| formula | symmetry | case | measured | method | remark | result |
|---|---|---|---|---|---|---|
| matlockite-type SrClF | P4/nmm | Cl vacancy (VCl) | - | hybrid DFT (HSE06) | - | E(+/0) - E_VBM 5.65 eV; E_CBM - E(+/0) 1.72 eV; E(0/-) - E_VBM 6.56 eV; E_CBM - E(0/-) 0.80 eV |
| HP-clinoenstatite MgSiO₃ | - | Co incorporated on the Mg sublattice (CoMg), 4e Wyckoff site, (x, y, z) = (0, 0.1, 0.25) | - | hybrid DFT (HSE06) | - | E(+/0) - E_VBM 1.32 eV; E_CBM - E(+/0) 5.32 eV; E(0/-) - E_VBM 5.80 eV; E_CBM - E(0/-) 0.84 eV |
| alpha-Al2O3 | R-3c | Ge on Al's site next to Zr on Al's site | - | DFT (r2SCAN) | - | E(2+/0) - E_VBM 3.86 eV; E(0/-) - E_VBM 5.86 eV; E(-/2-) - E_VBM 6.23 eV |
| InAlTe3 | Cc | Te vacancy, site 4a at 0.39 0.43 0.65 | - | DD-RSH-CAM | further charges may be stable | E(2+/0) - E_VBM 0.11 eV; E_CBM - E(2+/0) 1.71 eV; E(0/-) - E_VBM 1.56 eV; E_CBM - E(0/-) 0.27 eV; E(-/2-) - E_VBM 1.68 eV; E_CBM - E(-/2-) 0.15 eV |
| MgCa₄Si₂N₆ | Fddd | H in an interstitial position (Hᵢ) | - | hybrid DFT (HSE06) | - | E(+/-) - E_VBM 2.31 eV; E_CBM - E(+/-) 1.34 eV |
| AgDy₃GeS₇ | P6₃ | Zr incorporated on the Dy sublattice (ZrDy) | - | r2SCAN with HSE06 band edges | 4f levels left out | E(+/0) - E_VBM 2.07 eV; E_CBM - E(+/0) 0.86 eV |
| β-CaB₄O₇ | - | Cl incorporated on the O sublattice (ClO), at (0, 0.78, 0.6), Wyckoff 2a | - | DD-RSH-CAM | further charges may be stable | E(+/-) - E_VBM 7.20 eV; E_CBM - E(+/-) 3.83 eV |
| LiNbO3-type ZnGeO₃ | R3c | Sb incorporated on the Ge sublattice (SbGe) | - | r2SCAN with HSE06 band edges | - | E(+/0) - E_VBM 3.67 eV; E_CBM - E(+/0) 0.01 eV |
| Y₆SeO₁₂ | R-3 | interstitial O (Oᵢ) | - | hybrid DFT (HSE06) | - | E(+/0) - E_VBM 0.62 eV; E_CBM - E(+/0) 3.29 eV; E(0/2-) - E_VBM 2.22 eV; E_CBM - E(0/2-) 1.70 eV |
| half-Heusler RhZrSb | - | Sn incorporated on the Sb sublattice (SnSb) | - | hybrid DFT (HSE06) | - | E(0/-) - E_VBM 0.03 eV; E_CBM - E(0/-) 1.51 eV |
| CaMg(AsO4)F | C2/c | Cl on O's site, site 8f at 0.18 0.44 0.92 | - | hybrid DFT (HSE06) | - | E(+/-) - E_VBM 4.14 eV; E_CBM - E(+/-) 2.18 eV |
| Nb₃SBr₇ | P3m1 | S vacancy (VS) | - | DD-RSH-CAM | further charges may be stable | E(+/0) - E_VBM 0.71 eV; E_CBM - E(+/0) 1.32 eV |
| orpiment (As₂S₃) | - | interstitial As (Asᵢ) | - | r2SCAN+rVV10 with HSE06 band edges | further charges may be stable; From another starting structure this defect rearranged the whole cell, so a lower form exists, its energies are upper limits, and its levels may be wrong | E(3+/2+) - E_VBM 0.62 eV; E_CBM - E(3+/2+) 2.10 eV; E(2+/+) - E_VBM 0.82 eV; E_CBM - E(2+/+) 1.90 eV; E(+/0) - E_VBM 2.53 eV; E_CBM - E(+/0) 0.19 eV |
| Sn₄Zn₃BaO₁₂ | Im-3 | Dy incorporated on the Ba sublattice (DyBa) | - | hybrid DFT (HSE06) | 4f levels left out | E(+/0) - E_VBM 2.95 eV; E_CBM - E(+/0) 0.00 eV |
| Hf₂CN₄ | P-3m1 | Si incorporated on the N sublattice (SiN), multiplicity 2, Wyckoff letter c, fractional position 0, 0, 0.15 | - | r2SCAN with HSE06 band edges | further charges may be stable | E(3+/+) - E_VBM 1.11 eV; E_CBM - E(3+/+) 2.43 eV; E(+/0) - E_VBM 2.05 eV; E_CBM - E(+/0) 1.50 eV; E(0/-) - E_VBM 2.19 eV; E_CBM - E(0/-) 1.36 eV |
| Cd₃Ag₂P₁₀ | R3m | O incorporated on the P sublattice (OP), 9b (0.18, 0.82, 0.24) | - | hybrid DFT (HSE06) | - | E(+/-) - E_VBM 0.97 eV; E_CBM - E(+/-) 0.56 eV |
| Sn₂BeMgP₄ | I-4 | Be vacancy (VBe) | - | hybrid DFT (HSE06) | - | E(2+/+) - E_VBM 0.45 eV; E_CBM - E(2+/+) 1.43 eV; E(+/0) - E_VBM 0.69 eV; E_CBM - E(+/0) 1.18 eV; E(0/2-) - E_VBM 1.08 eV; E_CBM - E(0/2-) 0.79 eV |
| YAG (Al₅Y₃O₁₂) | - | W incorporated on the Y sublattice (WY) | - | DD-RSH-CAM | - | E(3+/2+) - E_VBM 2.13 eV; E_CBM - E(3+/2+) 6.01 eV; E(2+/+) - E_VBM 3.69 eV; E_CBM - E(2+/+) 4.45 eV; E(+/0) - E_VBM 5.69 eV; E_CBM - E(+/0) 2.46 eV |
| Hf₂N₂S | Immm | S vacancy (VS) | - | hybrid DFT (HSE06) | further charges may be stable | E(2+/+) - E_VBM 1.41 eV; E_CBM - E(2+/+) 1.79 eV; E(+/0) - E_VBM 1.99 eV; E_CBM - E(+/0) 1.21 eV; E(0/-) - E_VBM 2.93 eV; E_CBM - E(0/-) 0.27 eV |
| Ba5Si2N6 | P212121 | interstitial Si | - | r2SCAN with HSE06 band edges | - | E(+/0) - E_VBM 1.79 eV; E_CBM - E(+/0) 0.69 eV |
| PtS₂ | R-3m | F incorporated on the S sublattice (FS) | - | DD-RSH-CAM | - | E(+/0) - E_VBM 0.91 eV; E_CBM - E(+/0) 0.81 eV; E(0/-) - E_VBM 1.59 eV; E_CBM - E(0/-) 0.13 eV; E(-/2-) - E_VBM 1.64 eV; E_CBM - E(-/2-) 0.08 eV |
| Pd₃Rb₂Se₄ | Fddd | Rb-on-Pd antisite defect (RbPd), at (0.12, 0.12, 0.12), Wyckoff 8a | - | hybrid DFT (HSE06) | - | E(0/-) - E_VBM 0.59 eV; E_CBM - E(0/-) 1.03 eV |
| wurtzite AlN | - | Fe incorporated on the Al sublattice (FeAl) | AlN (P63mc): defect level above the valence band 3 eV (polycrystal, for Fe, acceptor, (-/0) transition, Al site, PL excitation spectroscopy) | DFT (r2SCAN) | - | E(+/0) - E_VBM 0.35 eV; E(0/-) - E_VBM 3.13 eV |
| MgF₂ | Pbcn | S incorporated on the F sublattice (SF) | - | hybrid DFT (HSE06) | further charges may be stable | E(3+/+) - E_VBM 2.48 eV; E_CBM - E(3+/+) 7.18 eV; E(+/0) - E_VBM 3.87 eV; E_CBM - E(+/0) 5.79 eV; E(0/-) - E_VBM 5.71 eV; E_CBM - E(0/-) 3.95 eV |
| Sr2TeF2 | I4/mmm | Te vacancy | - | r2SCAN with HSE06 band edges | further charges may be stable | E(2+/+) - E_VBM 1.53 eV; E_CBM - E(2+/+) 1.59 eV; E(+/0) - E_VBM 2.27 eV; E_CBM - E(+/0) 0.85 eV |
| LaOS | Cmce | O vacancy (VO) | - | hybrid DFT (HSE06) | - | E(2+/0) - E_VBM 0.38 eV; E_CBM - E(2+/0) 2.12 eV |
| MgLi₂Br₄ | Cmmm | Mg vacancy (VMg) | - | r2SCAN with HSE06 band edges | - | E(2+/+) - E_VBM 0.65 eV; E_CBM - E(2+/+) 5.16 eV; E(-/2-) - E_VBM 2.10 eV; E_CBM - E(-/2-) 3.70 eV |
| SrBa₄O₅ | I4/m | La incorporated on the Sr sublattice (LaSr) | - | hybrid DFT (HSE06) | - | E(+/0) - E_VBM 3.49 eV; E_CBM - E(+/0) 0.00 eV |
| Y2Si2O7 | P21/m | F on O's site, site 4f at 0.33 0.08 0.59 | - | hybrid DFT (HSE06) | further charges may be stable | E(+/-) - E_VBM 5.17 eV; E_CBM - E(+/-) 1.90 eV |
| rooseveltite (BiAsO₄) | - | interstitial O (Oᵢ) | - | hybrid DFT (HSE06) | - | E(2+/0) - E_VBM 1.12 eV; E_CBM - E(2+/0) 3.70 eV; E(0/2-) - E_VBM 2.20 eV; E_CBM - E(0/2-) 2.61 eV |
| Nb₃KO₈ | Cmcm | Ni incorporated on the Nb sublattice (NiNb) | - | DD-RSH-CAM | further charges may be stable | E(3+/+) - E_VBM 1.29 eV; E_CBM - E(3+/+) 4.40 eV; E(+/2-) - E_VBM 2.81 eV; E_CBM - E(+/2-) 2.88 eV |
| GaZnLa₃Se₇ | P6₃ | Li incorporated on the Zn sublattice (LiZn) | - | DD-RSH-CAM | - | E(0/-) - E_VBM 0.03 eV; E_CBM - E(0/-) 2.66 eV |